Computed values

With optB86b-vdW, we obtain for BrLa3O4 (P4/mmm, No. 123) an E_form of -3.50 eV per atom. Calculations on AgGaMgS4Zn (I-4, No. 82) with r2SCAN+D4 yield an atomic volume of 21.0 Å³/atom. With r2SCAN, we obtain for CaCd3O4 (Pm-3m, No. 221) an atomic volume of 13.2 Å³/atom. With rVV10, we obtain for MnPbSeTe (Pmn2_1, No. 31) (remark: not the ground state; without LO-TO splitting) a highest-frequency Γ mode without LO–TO splitting of 204 cm^-1. Calculations on AlB2BaGaO7 (R3, No. 146) with r2SCAN (remark: without LO-TO splitting) yield a highest-frequency Γ mode without LO–TO splitting of 1298 cm^-1. Calculations on Ge4MgSe5 (C2/m, No. 12) with SevenNet-l3i5 (machine-learned potential) yield a lowest zone-center optical phonon frequency (negative if imaginary) of -67.45 cm^-1. With MS-B86bl, we obtain for MgO3Zn2 (P3m1, No. 156) an E_form of -1.70 eV per atom. Calculations on HfSnO4 (P21/m) with PBEsol yield an atomic volume of 20.3 Å³/atom.